First-principles data

## W3Si4 (I4/mmm, #139)
optPBE-vdW results
density of states within about 0.2 eV of the Fermi level: 0.186 states/eV per atom

## TiNb3B4 (Pmm2, #25)
HSEsol+SOC results
volume: 10.9 Å³ per atom